Crystal	Space group	Case	Functional	Hole mass (harmonic mean over directions) [m_e]
matlockite (PbFCl)	P4/nmm	(001)-plane biaxial strain: +3%	RPBE	1.499